Computed values

cadmium oxide (101) surface in I4/mcm, no. 140, d_slab = 8.0 Å
functional: r²SCAN+rVV10
E_vac − E_CBM: 4.58 eV